Calculated properties

* fourth intermediate in the aqueous cleavage of the Si-N bond of Si(NH2)3-NH2 (a cluster model of silicon nitride) by H3PO4, 3 further explicit waters, etchant at 1 mol/L, associative path; at this point: adduct: B3LYP-D4/C-PCM internuclear distance of the scissile Si–N bond to the leaving group 1.949 Å
* the product complex of the gas-phase reaction NH3 + SiF(OSiH3)3 → HF + Si(NH2)(OSiH3)3, singlet; second reactant: a molecular model of a fluoride; surface modeled: silica: ωB97X-D3(BJ) Si-N internuclear distance for the bond formed in going from reactants to products 1.74 Å, Si-N MBO (bond formed on reaction) 1.14
* reactant complex of the gas-phase reaction Si(CH3)3(N(CH3)2) + SiF(OH)(OSiH3)2 → Si(CH3)3(OSiF(OSiH3)2) + HN(CH3)2, singlet; second reactant: a molecular model of a silanol beside a fluoride; surface modeled: silica: ωB97X-D3(BJ) Si–N distance (bond broken in the reaction) 1.77 Å, Si-N Mayer bond order (bond broken by the reaction) 0.93, H–O distance (bond broken in the reaction) 1.01 Å, H-O Mayer bond order (bond broken by the reaction) 0.83, Si-O internuclear distance for the bond formed in going from reactants to products 3.55 Å, Si-O MBO (bond formed on reaction) 0.03
* second intermediate in the aqueous cleavage of the Si-N bond of Si(NH2)2F-NHSiH3 (a cluster model of silicon nitride) by HF with HCl, 3 further explicit waters, etchant at 1 mol/L, its parts already together, associative path; at this point: adduct: B3LYP-D4/C-PCM internuclear distance of the scissile Si–N bond to the leaving group 1.845 Å
* second intermediate in the aqueous cleavage of the Si-N bond of Si(NH2)2F-N(SiH3)2 (a cluster model of silicon nitride) by water, 3 further explicit waters, in pure water, associative path; at this point: adduct: B3LYP-D4/C-PCM internuclear distance of the scissile Si–N bond to the leaving group 1.756 Å, Si-O bond length (entering group) 1.680 Å, angle θ between the newly formed bond and the bond to the leaving group (LG) 114 °
* first transition state for Si-N bond cleavage in the silicon nitride cluster model Si(NHSiH3)(NH2)2-NHSiH3 by H3PO4 in water, 3 further explicit waters, etchant at 1 mol/L, associative path; at this point: Si-O forms: B3LYP-D4/C-PCM internuclear distance of the scissile Si–N bond to the leaving group 1.709 Å, imaginary-mode frequency νi (magnitude) 84 cm^-1, incipient Si–O bond length 2.277 Å, ∠(forming bond, bond to LG) 79 °
* transition state 1 of the Si(NH2)3-NHSi(NH2)3 + HF2⁻ reaction in water (Si-N cleavage, silicon nitride cluster model), 3 further explicit waters, etchant at 1 mol/L, associative path; at this point: Si-F forms: B3LYP-D4/C-PCM internuclear distance of the scissile Si–N bond to the leaving group 1.757 Å, imaginary-mode frequency νi (magnitude) 135 cm^-1, incipient Si–F bond length 2.352 Å, ∠(forming bond, bond to LG) 173 °
* second intermediate in the aqueous cleavage of the Si-N bond of Si(OH)3-N(SiH3)2 (a cluster model of silicon nitride) by HF with H3PO4, 3 further explicit waters, etchant at 1 mol/L, its parts already together, associative path; at this point: adduct: B3LYP-D4/C-PCM internuclear distance of the scissile Si–N bond to the leaving group 1.740 Å, Si-F bond length (entering group) 1.714 Å, angle θ between the newly formed bond and the bond to the leaving group (LG) 93 °
* TS3 for HF-assisted Si–N hydrolysis of Si(NH2)3-N(SiH3)2 (Si3N4 cluster model) in water, 3 further explicit waters, etchant at 1 mol/L, associative path; at this point: 2 H transfers: B3LYP-D4/C-PCM internuclear distance of the scissile Si–N bond to the leaving group 1.768 Å, imaginary-mode frequency νi (magnitude) 599 cm^-1
* first transition state in the aqueous cleavage of the Si-N bond of SiF-NH at a corner of the cage Si4(NH)6, whose other corners bear H (a cluster model of silicon nitride) by HF, 3 further explicit waters, etchant at 1 mol/L, associative path; at this point: Si-F forms: B3LYP-D4/C-PCM internuclear distance of the scissile Si–N bond to the leaving group 1.730 Å, imaginary-mode frequency νi (magnitude) 137 cm^-1, incipient Si–F bond length 2.400 Å, ∠(forming bond, bond to LG) 172 °
* the second transition state in the aqueous cleavage of the Si-N bond of Si(OSi(OH)3)(OH)2-NHSiH3 (a cluster model of nitride with silica on it) by HF2⁻, 3 further explicit waters, etchant at 1 mol/L, associative path; at this point: 2 H transfers: B3LYP-D4/C-PCM internuclear distance of the scissile Si–N bond to the leaving group 1.802 Å, imaginary-mode frequency νi (magnitude) 841 cm^-1
* fifth transition state in the aqueous cleavage of the Si-N bond of SiH(NH2)2-NHSiH3 (a cluster model of hydrogen-rich nitride or polysilazane) by acid hydrolysis with H3O⁺, 3 further explicit waters, etchant at 1 mol/L, associative path; at this point: 3 H transfers: B3LYP-D4/C-PCM internuclear distance of the scissile Si–N bond to the leaving group 1.849 Å, imaginary-mode frequency νi (magnitude) 751 cm^-1
* TS3 for HF-assisted Si–N hydrolysis of Si(NHSiH3)2F-NHSiH3 (Si3N4 cluster model) in water, 3 further explicit waters, etchant at 1 mol/L, associative path; at this point: Si-N breaks: B3LYP-D4/C-PCM internuclear distance of the scissile Si–N bond to the leaving group 2.591 Å, imaginary-mode frequency νi (magnitude) 113 cm^-1
* second intermediate along the NH3-mediated Si–N hydrolysis pathway of an aqueous Si(NHSiH3)2(OH)-NHSiH3 cluster representing Si3N4, 3 further explicit waters, etchant at 1 mol/L, associative path; at this point: adduct: B3LYP-D4/C-PCM internuclear distance of the scissile Si–N bond to the leaving group 1.777 Å
* first transition state in the aqueous cleavage of the Si-N bond of Si(OH)3-NHSiH3 (a cluster model of silicon nitride) by F⁻, 1 further explicit water, etchant at 1 mol/L, associative path; at this point: Si-F forms: B3LYP-D4/C-PCM internuclear distance of the scissile Si–N bond to the leaving group 1.714 Å, imaginary-mode frequency νi (magnitude) 141 cm^-1, incipient Si–F bond length 2.276 Å, ∠(forming bond, bond to LG) 78 °
* the first intermediate in the aqueous cleavage of the Si-N bond of Si(NH2)3-NH2 (a cluster model of silicon nitride) by HO2⁻ (keeping its O-O bond), 3 further explicit waters, etchant at 1 mol/L, associative path; at this point: adduct: B3LYP-D4/C-PCM internuclear distance of the scissile Si–N bond to the leaving group 1.776 Å, Si-O bond length (entering group) 1.896 Å, angle θ between the newly formed bond and the bond to the leaving group (LG) 87 °
* second transition state in the aqueous cleavage of the Si-N bond of Si(OH)2-NH in the ring Si(OH)2NH(SiH2NH)2 (a cluster model of silicon nitride) by OH⁻, 3 further explicit waters, etchant at 1 mol/L, associative path; at this point: Si-N breaks and 2 H transfers: B3LYP-D4/C-PCM internuclear distance of the scissile Si–N bond to the leaving group 1.964 Å, imaginary-mode frequency νi (magnitude) 1084 cm^-1
* product complex of the gas-phase reaction Si(CH3)2(N(CH3)2)2 + Si(NH2)(OSiH3)3 → Si(CH3)2(N(CH3)2)(NHSi(OSiH3)3) + HN(CH3)2, singlet; second reactant: a molecular model of an amino group on oxide; surface modeled: silicon oxynitride: ωB97X-D3(BJ) Si–N distance (bond broken in the reaction) 4.23 Å, Si-N Mayer bond order (bond broken by the reaction) 0.00, H–N distance (bond broken in the reaction) 3.57 Å, H-N Mayer bond order (bond broken by the reaction) 0.00, Si-N internuclear distance for the bond formed in going from reactants to products 1.72 Å, Si-N MBO (bond formed on reaction) 1.10
* second intermediate in the aqueous cleavage of the Si-N bond of Si(OSiH3)2(OH)-NHSiH3 (a cluster model of silicon oxynitride) by F⁻, 3 further explicit waters, etchant at 1 mol/L, associative path; at this point: adduct: B3LYP-D4/C-PCM internuclear distance of the scissile Si–N bond to the leaving group 1.989 Å, Si-F bond length (entering group) 1.725 Å, angle θ between the newly formed bond and the bond to the leaving group (LG) 175 °
* third transition state in the aqueous cleavage of the Si-N bond of Si(NHSiH3)(OSiH3)(OH)-NHSiH3 (a cluster model of silicon oxynitride) by F⁻, 3 further explicit waters, etchant at 1 mol/L, associative path; at this point: Si-N breaks and H transfer: B3LYP-D4/C-PCM internuclear distance of the scissile Si–N bond to the leaving group 2.095 Å, imaginary-mode frequency νi (magnitude) 681 cm^-1
* the intermediate in the aqueous cleavage of the Si-N bond of Si(OH)3-N(CH3)2 (a cluster model of SiCN) by H3PO4, 3 further explicit waters, etchant at 1 mol/L, associative path; at this point: adduct: B3LYP-D4/C-PCM internuclear distance of the scissile Si–N bond to the leaving group 1.985 Å
* fourth intermediate in the aqueous cleavage of the Si-N bond of Si(NHSiH3)F2-NHSiH3 (a cluster model of silicon nitride) by HF with H3O⁺, 3 further explicit waters, etchant at 1 mol/L, its parts already together, associative path; at this point: adduct: B3LYP-D4/C-PCM internuclear distance of the scissile Si–N bond to the leaving group 1.932 Å, Si-O bond length (entering group) 1.831 Å, angle θ between the newly formed bond and the bond to the leaving group (LG) 90 °
* the intermediate in the aqueous cleavage of the Si-N bond of SiH(OH)2-NHSiH3 (a cluster model of silicon nitride) by acid hydrolysis with H3O⁺, 3 further explicit waters, etchant at 1 mol/L, associative path; at this point: adduct: B3LYP-D4/C-PCM internuclear distance of the scissile Si–N bond to the leaving group 1.967 Å
* reactant complex of the gas-phase reaction Si(CH3)2(N(CH3)2)2 + Si(OH)(OSiH3)3 → Si(OH)(CH3)2(N(CH3)2) + Si(OSiH3)3(N(CH3)2), singlet; second reactant: a molecular model of a lone silanol; surface modeled: silica: ωB97X-D3(BJ) Si–N distance (bond broken in the reaction) 1.77 Å, Si-N Mayer bond order (bond broken by the reaction) 0.91, Si–O distance (bond broken in the reaction) 1.61 Å, Si-O Mayer bond order (bond broken by the reaction) 1.32, Si-O internuclear distance for the bond formed in going from reactants to products 3.55 Å, Si-O MBO (bond formed on reaction) 0.04